Simulation summary

Within SevenNet-l3i5 (machine-learned potential), corundum-type Mg₄Ta₂O₉ (P-3c1 order with 67% unlike pairs) is found to have an energy measured from that of the P3̄c1 ordering with an unlike-pair fraction of 50% of 60.34 meV atom⁻¹.